Computed values

crystal; symmetry; case; method; N(EF) [states/(eV atom)]
tantalum(III) nitride (TaN); Fm-3m; unsupported Ø 0.43 nm nanowire with [100] axial orientation, made, 6 atoms per repeat, as Ta3N3; r2SCAN; 0.578